Simulation summary

formula & space group & system & functional & remark & highest-frequency Γ mode without LO–TO splitting [cm^-1] \\
\hline
In₂Ga₂NSb₃ & P3m1, #156 & +2.4% [112̄0]/[0001] shear strain & PET-MAD-S 1.6 (machine-learned potential) & without LO-TO splitting & 521 \\
TaPt₂SSe₅ & P3m1, #156 & at 2 GPa & rVV10 & without LO-TO splitting & 305 \\
TiIrRuCu & Pmmm & - & PBEsol & without LO-TO splitting & 250 \\
CsInCl₂ & R3̄m, #166 & - & PBEsol & without LO-TO splitting & 140 \\
AuGaSe₂ & P4̄m2, #115 & - & BEEF-vdW & without LO-TO splitting & 235 \\
Cs₅AgCl₄ & I4/mmm, #139 & +0.8% [001] uniaxial strain & PBEsol & without LO-TO splitting & 130 \\
Th3P4-type Zr₃N₄ & - & +2% equibiaxial strain in (001), other strain components zero & Hartree-Fock & without LO-TO splitting & 766 \\
Li₃MoO₃F₃ & R3, #146 & at 6 GPa & r2SCAN+D3(BJ)-ATM & without LO-TO splitting & 961 \\